Computed values

Crystal, Symmetry, Case, Theory, Calculated smallest direct gap [eV]
MgAg2GeO4, I-4, "(100) slab, thickness t = 12.5 Å", r²SCAN, 0.895